Formula & Space group & Case & Method & Calculated band gap [eV] \\
\hline
TaAgAl & No. 129 & - & BLYP & 0.00 \\
barium aluminum niobate & No. 47 & on the lattice of Pb2AlNbO6 & PBEsol & 0.31 \\
PdAuZn & No. 107 & +2.25% biaxial strain in the (001) plane & HSE06 & 0.00 \\
magnesium indium telluride & No. 121 & - & LDA & 0.61 \\
TlGeI$_{3}$ & No. 148 & - & HISS & 3.46 \\
AgSn2Te3 & Immm & - & rMS-RPBEl & 0.00 \\
MgCdZn$_{2}$S$_{4}$ & No. 160 & -3.6% uniaxial strain along [11-20] & HSE06 & 2.66 \\
NaPdO$_{6}$Br & No. 149 & - & HSE06 & 3.20 \\